First-principles data

Within PBEsol on HSE06 geometries, the point defect Co_Hf in m-hafnium oxide (charge -2, spin 3/2, about C1 symmetry, nucleus: O with 2 Hf at 1.97 to 2.06 Å and 1 Co at 2.06 Å, 2.06 Å from the atom with the most spin) is found to have an isotropic ¹⁷O HFCC of -14.7 MHz, an axial component of the ¹⁷O hyperfine tensor, (A∥ − A_iso)/2 of -3.17 MHz, a ¹⁷O nuclear quadrupole coupling e²Qq/h of 0.74 MHz and a net unpaired spin inside the atomic Voronoi polyhedron of 0.066 electrons.

The point defect V_Si in zircon-type hafnium silicate (charge 0, spin 1, about C1 symmetry, nucleus: O with 2 Hf at 1.97 Å, 2.38 Å from the atom with the most spin) was studied in HSE (remark: a lower, rearranged state exists; the state is in doubt), where its isotropic ¹⁷O HFCC equals -9.18 MHz, its axial component of the ¹⁷O hyperfine tensor, (A∥ − A_iso)/2 equals -4.88 MHz, its ¹⁷O nuclear quadrupole coupling e²Qq/h equals -1.22 MHz, its asymmetry parameter η equals 0.21, its net unpaired spin inside the atomic Voronoi polyhedron equals 0.059 electrons and its Ns↑ − Ns↓ in the atom's PAW sphere equals 0.003 electrons.

Within DD-PBE0 on HSE06 geometries, Sn on In's site next to a vacancy of Ga in InGaZnO4 (P2/m) (Ga and Zn ordered in rows, charge -1, spin 1/2, on the In site with 6 O at a mean 2.19 Å, about C1 symmetry, nucleus: O with 2 Ga at 1.90 to 1.91 Å and 1 Zn at 1.99 Å, 2.59 Å from the atom with the most spin) is found to have an isotropic ¹⁷O HFCC of -7.01 MHz, an axial component of the ¹⁷O hyperfine tensor, (A∥ − A_iso)/2 of -6.64 MHz, a ¹⁷O nuclear quadrupole coupling e²Qq/h of 4.89 MHz and a net unpaired spin inside the atomic Voronoi polyhedron of 0.034 electrons.

Within HSE, a nearest-neighbor C_Si–V_O pair in alpha-quartz silica (P3₂21) (charge -1, spin 1/2, about C1 symmetry, nucleus: O with 1 C at 1.38 Å and 1 Si at 1.64 Å, 1.38 Å from the atom with the most spin) is found to have an isotropic ¹⁷O HFCC of -25.1 MHz, an axial component of the ¹⁷O hyperfine tensor, (A∥ − A_iso)/2 of -12.8 MHz, a ¹⁷O nuclear quadrupole coupling e²Qq/h of -9.72 MHz, an asymmetry parameter η of 0.30, a net unpaired spin inside the atomic Voronoi polyhedron of 0.072 electrons and a Ns↑ − Ns↓ in the atom's PAW sphere of 0.003 electrons.

The point defect Oᵢ in monoclinic zirconia (charge +1, spin 1/2, about C1 symmetry, nucleus: O with 3 Zr at 2.06 to 2.15 Å and 1 O at 2.32 Å, 2.32 Å from the atom with the most spin) was studied in DD-PBE0 on HSE06 geometries (remark: this charge is never the stable one), where its isotropic ¹⁷O HFCC equals -21.1 MHz, its axial component of the ¹⁷O hyperfine tensor, (A∥ − A_iso)/2 equals -17.2 MHz, its ¹⁷O nuclear quadrupole coupling e²Qq/h equals 1.07 MHz and its net unpaired spin inside the atomic Voronoi polyhedron equals 0.100 electrons.

Within HSE, the point defect Cu_Ti in rutile (titanium dioxide) (charge +2, spin 5/2, about C1 symmetry, nucleus: O with 2 Ti at 1.89 to 1.99 Å and 1 Cu at 1.96 Å, 1.96 Å from the atom with the most spin, mean of 2 alike) (remark: a lower, rearranged state exists) is found to have an isotropic ¹⁷O HFCC of -15.7 MHz, an axial component of the ¹⁷O hyperfine tensor, (A∥ − A_iso)/2 of -4.66 MHz, a ¹⁷O nuclear quadrupole coupling e²Qq/h of -4.63 MHz, an asymmetry parameter η of 0.43, a net unpaired spin inside the atomic Voronoi polyhedron of 0.166 electrons and a Ns↑ − Ns↓ in the atom's PAW sphere of 0.010 electrons.

Within DD-PBE0 on HSE06 geometries, the point defect V_Al in θ-alumina (C2/m) (charge -1, spin 1, on the Al site with 4 O at a mean 1.77 Å, about C2h symmetry, nucleus: O with 4 Al at 1.80 to 2.05 Å, 2.62 Å from the atom with the most spin, mean of 4 alike) is found to have an isotropic ¹⁷O HFCC of -3.92 MHz, an axial component of the ¹⁷O hyperfine tensor, (A∥ − A_iso)/2 of -2.58 MHz, a ¹⁷O nuclear quadrupole coupling e²Qq/h of -0.98 MHz and a net unpaired spin inside the atomic Voronoi polyhedron of 0.026 electrons.

Within PBEsol on HSE06 geometries, Cu on Zn's site next to a vacancy of Zn in wurtzite ZnO (P63mc) (charge -2, spin 1/2, about Cs symmetry, nucleus: O with 1 Cu at 1.92 Å and 3 Zn at 1.94 to 1.98 Å, 1.92 Å from the atom with the most spin) is found to have an isotropic ¹⁷O HFCC of -8.78 MHz, an axial component of the ¹⁷O hyperfine tensor, (A∥ − A_iso)/2 of -10.5 MHz, a ¹⁷O nuclear quadrupole coupling e²Qq/h of -0.73 MHz and a net unpaired spin inside the atomic Voronoi polyhedron of 0.062 electrons.